We ran DFT-PBEsol on Cr on the W site (Cr_{W}) in cubic W1 Zn6 in Fm-3m, cubic (1 in 4) and found that its electron spin polarization in an energy window around E_F is -37.99 % and its maximum atom-resolved spin moment is 1.782 μB.
We ran GW (G₀W₀@r2SCAN) on monoclinic ordered RbInSe0.5S1.5 in Pm, monoclinic and found that its computed electronic band gap is 2.68 eV.
When the (100) monoclinic Ga2 Hf2 Pt1 surface in C2/m, monoclinic (9.0 Å film) is calculated with DFT-HSE06, the work function is 4.18 eV.
When rhombohedral Cu1 Ni2 Pd1 Sc4 in R-3m, rhombohedral is calculated with AM05, the electronic DOS in a window of about ±0.4 eV centered on the Fermi energy is 0.736 states/eV per atom.